Task: estimate the r2SCAN on HSE06 geometries result for a pair made of a Si substitutional on Ga and a Li substitutional on Ga in gallium(III) nitride (GaN) (charge 0, spin 1/2, about Cs symmetry, nucleus: Li with 3 N at 1.95 to 2.02 Å, part of the defect, 2.47 Å from the atom with the most spin).
Answer: isotropic ⁷Li hyperfine coupling a -7.00 MHz, axial ⁷Li hyperfine coupling b (A∥ = a + 2b) 2.09 MHz, quadrupole coupling eQVzz/h of ⁷Li -0.39 MHz and net spin on the atom (in its Voronoi cell) 0.016 electrons

Q: What does DD-PBE0 on HSE06 geometries give for a pair made of a Li substitutional on Al and a Be substitutional on Al in aluminum nitride (AlN) (charge -1, spin 1, about C1 symmetry, nucleus: Li with 4 N at 1.91 to 2.30 Å, part of the defect, 2.18 Å from the atom with the most spin)?
A: The isotropic ⁷Li hyperfine coupling a is -1.42 MHz, the axial ⁷Li hyperfine coupling b (A∥ = a + 2b) is -1.63 MHz, the quadrupole coupling eQVzz/h of ⁷Li is 0.37 MHz and the net spin on the atom (in its Voronoi cell) is 0.073 electrons.

Task: estimate the r2SCAN on HSE06 geometries result for Y on Hf's site next to interstitial Li in monoclinic HfO2 [P21/c] (charge +1, spin 1/2, about C1 symmetry, nucleus: Li with 5 O at 1.80 to 2.19 Å and 3 Hf at 2.43 to 2.81 Å, part of the defect, 5.15 Å from the atom with the most spin) (remark: a lower, rearranged state exists).
Answer: isotropic ⁷Li hyperfine coupling a -0.03 MHz, axial ⁷Li hyperfine coupling b (A∥ = a + 2b) 0.18 MHz, quadrupole coupling eQVzz/h of ⁷Li 0.22 MHz and net spin on the atom (in its Voronoi cell) 0.000 electrons